First-principles data

According to HSE06, a complex of a Ga vacancy and a substitutional Ti impurity at the Ga site in β-gallium sesquioxide (charge +1, spin 1/2, on the Ga site with 4 O at a mean 1.84 Å and the Ga site with 4 O at a mean 1.84 Å, about C2 symmetry, nucleus: Ga with 6 O at 1.92 to 2.10 Å, 1.99 Å from the atom with the most spin, mean of 4 alike) (remark: the ground state is unsure; may be spin-contaminated) has a C_Q(⁶⁹Ga) of 12.1 MHz, a quadrupolar asymmetry parameter η_Q of 0.30, a net spin within the atom's Voronoi cell of -0.006 electrons, a s-projected spin magnetization within the atom's PAW sphere of -0.005 electrons, a local p-channel spin population (PAW-sphere projection) of -0.008 electrons and an integrated d spin density inside the atomic PAW sphere of 0.001 electrons.
According to HSE06 on r²SCAN+rVV10 geometries, antipolar orthorhombic (Pbca) ZrO2 with Ga on 12.5% of the cation sites and compensating vacancies on 3.12% of the O sites (clamped to the polar phase's (001) plane at 0% biaxial strain, in its own lowest orientation, one quasi-random Zr28Ga4O62 cell) (remark: not checked against measurements; the polar phase is strongly distorted) has a total energy relative to the ferroelectric orthorhombic (Pca2_1) film of 44.8 meV per formula unit.
At the r²SCAN level, vacancy-assisted Sc migration in titanium monosilicide (#62) (substituting for Ti, with an Ti vacancy partner, cell setting b < c < a) (remark: this method missed its lab check) shows a diffusion activation energy at constant vacancy concentration of 3.17 eV.
At the r²SCAN ΔSCF on r²SCAN+rVV10 geometries level, an N atom (in C2H9N2Si; bonded to 2 H and Si; accepting an H bond from O, donating an H bond to O) of the adsorbed product of the step O-SiH(NMe2)2* + NH3 → O-SiH(NH2)(NMe2)* + HNMe2 (earlier: SiH(NMe2)3 binds at O-H and loses NMe2 as HNMe2) on α-cristobalite SiO2(101) with 4.9 single silanols per nm² (coverage 0.61 per nm²) (remark: not checked against measurements; the product may have lower forms) shows a N 1s chemical shift referenced to the nitrogen atom bonded to 3 H in the free NH3 molecule of -0.71 eV, a N 1s initial-state shift vs. N bound to 3 H in NH3(g) of 1.10 eV and a final-state term of ΔBE(N 1s) vs. gas-phase NH3 (reference N bonded to 3 H) of -1.81 eV.
At the HSE06 level, a complex of one oxygen vacancy and 2 fluorine atoms near the interface of HfO2 on Ge(001) (0.4 Å deep in a-HfO2 from interface 1 (top (001) surface of Ge)) (remark: one site in one model; this method missed its lab check) shows an isotropic 73Ge hyperfine splitting constant of the atom bearing the most spin density, in the -1 charge state of -190.7 MHz.
According to r²SCAN, amorphous Zr2Al2O7 with one added W atom (q = +2, average of the lowest-energy sites of the cells) (remark: a learned potential made the glass) has a net atomic charge of W from Bader analysis of 1.77 e and a net spin magnetization of 1 Bohr magnetons.
According to r²SCAN on HSE06 geometries, a complex of a substitutional Ti impurity at the Mg site and a substitutional Sc impurity at the Mg site in magnesium monoxide (charge 0, spin 3/2, about C2v symmetry, nucleus: O with 5 Mg at 2.07 to 2.11 Å and 1 Ti at 2.23 Å, 2.23 Å from the atom with the most spin, mean of 2 alike) has a ¹⁷O quadrupolar coupling constant C_Q of -0.21 MHz and a net spin within the atom's Voronoi cell of 0.037 electrons.
According to B3LYP-D4/C-PCM, the aqueous cleavage of the Mo-O bond of MoO2(OH)-OMoO2OH (a cluster model of MoO3) by oxalic acid (3 added explicit waters, c(etchant) = 1 mol/L, via initial addition of the new group to the metal) (remark: this method missed its lab check; rough, as its top isn't a saddle; the metal has fewer neighbors than in many solids, so may react far more easily than its film; the metal may hold too few waters; ωB97M-V's barriers on metals are below measured ones; forms with a further bridge, which can be much lower, were left out) has a free energy difference at 25 °C between the two points that fix the ωB97M-V barrier (upper minus lower) of 40.2 kJ/mol.
At the PBEsol level, zinc-doped Hf0.5Zr0.5O2 in the polar Pca2_1 phase, Zn on 3.12% of cation sites with compensating V_O on 1.56% of O sites (biaxially strained (-2%) (001) film, single Zr16Hf15ZnO63 SQS, coherent polarization reversal through the tetragonal structure) (remark: not checked against measurements) shows a transition-state energy for polarization switching, relative to the initial polar state of 47.2 meV per formula unit, a reaction energy of polarization switching, E_final − E_initial, without dopant rearrangement of 11.9 meV per formula unit and a spontaneous polarisation along c, taken as half the switched charge of 56.1 μC/cm².
At the ωB97X-D3(BJ) level, the gas-phase ligand-exchange reaction B(CH3)3 + SiCl(CH3)3 → BCl(CH3)2 + Si(CH3)4 shows a ΔS‡(298 K, 1 bar) relative to separated reactants on the singlet surface of -193.8 J/(mol K) and a zero-point energy of the singlet transition state relative to the separated reactants of 8.6 kJ/mol.
At the RPBE//rev-vdW-DF2 level, the reaction RuCp2* → Ru(cyclo[CCHCHCHCH])(Cp)* + H* on Al-terminated RuAl(100) precovered with 22.3 Ru per nm² (in-plane cell area 1.61 nm²) (remark: an adsorbate's ring lies on the surface, and has nearly left its metal; it may split as it lands; the program warned about an electronic state; the search may have missed a lower arrangement of the layer) shows an activation energy from the adsorbed reactant of 1.07 eV.
According to PBEsol ΔSCF on r²SCAN+rVV10 geometries, a Br atom (in Br2Ti; bonded to Ti, and to W of the surface; one of 2 alike) of reacted TiBr4 (split into Br2Ti (on W) and 2 × Br (on W)) on adsorbate-free W (110) facet (0.88 nm⁻² coverage) (remark: its lab check passed, but had no case like this; other products may be lower) has a BE(Br 3d5/2) relative to the Fermi edge with single-line experimental calibration of 69.37 eV.
At the r²SCAN+rVV10 level, interstitial hydrogen near the interface between amorphous Al2O3 and monolayer MoS2 (0.1 Å into the monolayer MoS2 from interface 2, bonded to 1 O at charge +1, bonded to 1 Al at charge -1, Fermi level at the VBM of monolayer MoS2, against H2 molecules) (remark: one site in one model; not checked against measurements) shows a formation energy, charge state -1 of 3.12 eV.
According to HSE06 on r²SCAN geometries, an O atom (bonded to 3 In; 2.92 Å from the defect) at an O vacancy holding one H (charge +1; as H on metal; the missing O was bonded to 3 In and 1 Ga; nearest metals In at 2.0 Å, In at 2.4 Å, Ga at 2.5 Å, In at 2.6 Å and In at 2.8 Å) in indium gallium oxide (amorphous, 3 In per 1 Ga) (remark: such values missed their lab check; a learned potential made the glass; includes a lasting rearrangement of the glass) has a ¹⁷O quadrupole coupling constant (C_Q) of 3.53 MHz.
At the rev-vdW-DF2 level, the band of the Al-N stretch of NH2 bonded to Al and Hf (mixed with the antisymmetric Al-N stretch of NH bonded to three Al; one mode per cell) at the reacting site after the step N-H* + HfCl4 → N-HfCl3* + HCl on AlN(10-10), with one NH2 on each top Al and one H on each top N (0.9 nm² cell) (remark: not checked against measurements; the product may have lower forms) shows an I_IR per cell (E ⊥ surface) of 27 km/mol.
At the transition-state theory on HSE06-D3(BJ)//r²SCAN+rVV10 with a CCSD(T) cluster correction level, the reaction N-H* + SiH3Me → N-SiH2Me* + H2 (first ligand exchange) on β-Si3N4(0001) with 6.0 NH2 and 6.0 NH per nm² (1.50 nm² cell) (remark: r2SCAN+rVV10 missed its lab check on barriers) shows a log10 surface reaction rate constant (s⁻¹, from the adsorbed state, 300 °C) of -1.9 and a log10 surface reaction rate constant (s⁻¹, from the adsorbed state, 400 °C) of 0.0.